Crystal & Symmetry & System & Functional & Remark & Substitution energy E_sub [eV] \\
\hline
Ag2Al intermetallic & P2/m & Hg at the Ag position (next to 10 Ag and 2 Al), substitution level 1/16 & HSE06 hybrid DFT & - & 0.28 \\
SrMgAu2Ga2 intermetallic & P-3m1 & Sn at the Mg position, substitution level 1/9 & DFT (PBEsol) & doubtful & 1.02 \\